Ti3Ta3C4N2 [P4mm], neutral V_C (site 3 of 4), relative to the pure elements, supercell of 48 atoms
functional: DFT-PBE
defect formation energy: 0.88 eV

MoCrSi2 [P2_1]
functional: DFT-r2SCAN
unit-cell parameter a: 4.721 Å
unit cell dimension b: 4.733 Å
c: 4.722 Å
ρ_calc: 6.426 g/cm^3
mean NN distance: 2.363 Å
conventional unit cell angle β: 90.72 °

SiCO4 [C222_1]
functional: DFT-PBEsol
unit-cell parameter a: 6.256 Å
unit cell dimension b: 6.258 Å
c: 6.231 Å
ρ_calc: 2.835 g/cm^3
mean NN distance: 1.427 Å
shortest nearest-neighbor distance: 1.382 Å

Mg5ZnO6 [Cm], neutral V_O (site 5 of 6), relative to the pure elements, supercell of 36 atoms
functional: DFT-r2SCAN
remark: doubtful: it includes the strain energy of another functional's geometry
defect formation energy: 7.01 eV

W4S7Te [P3m1], Ta_W (site 4 of 4), 1 of 12 replaced
functional: PBE+D3(BJ)
unit-cell parameter a: 3.207 Å
c: 24.58 Å
mean dopant-site bond length (CN = 6): 2.447 Å
per-atom volume change ΔV/V0: 0.539 %

Sr2H3I [P-3m1], Te_I, 1 of 4 replaced
functional: DFT-r2SCAN
remark: doubtful: the moment doesn't fit the electron count, so bands are partly filled on this k-mesh
computed maximum bandgap in the neighbourhood of the Fermi energy: 2.631 eV
computed energy separation between the highest filled and lowest empty states: 0.000 eV

SiSn [P3m1], (11-20) surface, 8.5 Å film, hydrogen-capped
functional: DFT (LDA)
E_vac − E_VBM: 4.60 eV

SrMg2FeH8(10-10) surface [P-3m1], thickness t = 3.9 Å
functional: DFT-PBE
remark: doubtful
E_vac − E_VBM: 3.77 eV

NbMo2 [Fmmm]
functional: DFT-r2SCAN
N(E) within ~0.2 eV of EF: 0.496 states/eV per atom
⟨vF⟩: 8.150 10⁵ m/s

Zn2Al3 [Immm], (001) surface, 7.1 Å film
functional: DFT-PBEsol
mean NN distance: 2.736 Å
slab thickness between the outermost nuclei: 5.454 Å
shortest nearest-neighbor distance: 2.727 Å

LiCuClBr [P3m1], (11-20) surface, 5.8 Å film
functional: DFT-PBE
E_vac − E_VBM: 5.31 eV

InAlPSb(11-20) surface [R3m], thickness t = 6.5 Å
functional: PW91
electron affinity χ: 4.53 eV

NbSSe [Pm], Bi_Nb (next to 2 S and 4 Se), x_Bi = 25%
functional: r2SCAN+D3(BJ)
unit-cell parameter a: 6.143 Å
unit cell dimension b: 3.533 Å
c: 6.622 Å
mean dopant-site bond length (CN = 6): 2.798 Å
per-atom volume change ΔV/V0: 8.423 %

In6AsSb5 [P3m1]
functional: PBEsol+D3(BJ)
enthalpy of formation: -0.02 eV/atom

MoFe2B4(001) surface [Immm], thickness t = 6.3 Å
functional: DFT-PBEsol
specific surface energy: 2.77 J/m2

Al6N3AsP2 [P31m]
functional: DFT-PBEsol
V/N: 15.3 Å^3/atom